DFT results

HSE06 run on monoclinic Rb2Pt4SeS5 in Cm finished: electron effective mass m* = 0.47 mₑ
HSE06 run on LaY2RhPd2Al3 in Amm2 finished: density of electronic states g(E) within roughly 0.2 eV on either side of the Fermi level = 0.497 states/eV per atom
LDA run on rhombohedral Pb2CdSnS4 in R-3m finished: ΔEf = -0.6 eV per atom
MACE-MPA-0 (machine-learned potential) run on orthorhombic Sc5Sb4Se in Immm finished: ΔEf = -1.1 eV per atom